DFT results

CaPd6Bi (Cmmm, no. 65) (Cmmm order) was studied in hybrid DFT (HSE06) (remark: doubtful: it includes the strain energy of another functional's geometry), where its formation energy per atom equals -0.57 eV atom⁻¹.
Ca2ScBiO6 (Fm-3m, no. 225) was studied in DFT-PBEsol, where its formation energy per atom equals -2.37 eV atom⁻¹.
Pt2Ni2Ge3Si (Pm) was studied in PET-OMat-S (machine-learned potential), where its formation energy per atom equals -0.42 eV atom⁻¹.
Tl2CuNiCl6 (P-3m1) was studied in WC (remark: doubtful: it includes the strain energy of another functional's geometry), where its formation energy per atom equals -0.73 eV atom⁻¹.
BaSrZn6In (P-3m1, no. 164) (P-3m1 order with 0% unlike pairs) was studied in hybrid DFT (HSE06) (remark: doubtful: it includes the strain energy of another functional's geometry), where its formation energy per atom equals -0.20 eV atom⁻¹.
Within TPSS, Sr2Rh2GeSi (P4mm) is found to have a formation energy per atom of -0.73 eV atom⁻¹.
Within rSCAN, InGa2Al4N7 (R3m, no. 160) (remark: doubtful: it includes the strain energy of another functional's geometry) is found to have a formation energy per atom of -1.12 eV atom⁻¹.
NiPtSi4 (P21212, no. 18) was studied in optB88-vdW, where its formation energy per atom equals -0.26 eV atom⁻¹.
Within DFT (LDA), CsRb3P2F10 (Pmm2) is found to have a formation energy per atom of -2.70 eV atom⁻¹.
Sc3NiZn2 (P-3m1, no. 164) was studied in MS-B86bl, where its formation energy per atom equals -0.40 eV atom⁻¹.
MgSc2Sn2 (P4/mbm, no. 127) was studied in optPBE-vdW, where its formation energy per atom equals -0.49 eV atom⁻¹.
Within OFR2, MgY2Ag (I-4m2, no. 119) (remark: doubtful: it includes the strain energy of another functional's geometry) is found to have a formation energy per atom of -0.09 eV atom⁻¹.